Computed values

| formula | space group | case | functional | remark | result |
|---|---|---|---|---|---|
| Na2RuF6 | No. 162 | - | AM05 | - | density of electronic states g(E) within roughly 0.4 eV on either side of the Fermi level 0.459 states/eV per atom; spin polarization P close to the Fermi level -99.31 %; largest atomic spin magnetic moment 1.533 μ_B |
| Cs4Te5Se | No. 8 | - | WC | doubtful: it includes the strain energy of another functional's geometry | mixing enthalpy with respect to Cmc21 Cs2Te3 and Cmc21 Cs2Se3 23.81 meV atom⁻¹ |
| FePt2Ni | No. 99 | Al dopant on a Fe site, site fraction 1/8 | DFT-PBEsol | - | density of electronic states g(E) within roughly 0.4 eV on either side of the Fermi level 1.116 states/eV per atom; spin polarization P close to the Fermi level -25.43 %; total spin moment ms of the cell 27.07 μ_B; largest atomic spin magnetic moment 2.844 μ_B |
| NiCu3Al2 | No. 156 | Pt dopant on a Ni site (next to 6 Cu and 6 Ni), 25% Pt doping | HISS | - | density of electronic states g(E) within roughly 0.4 eV on either side of the Fermi level 0.241 states/eV per atom; spin polarization P close to the Fermi level -1.25 %; total spin moment ms of the cell 0.961 μ_B |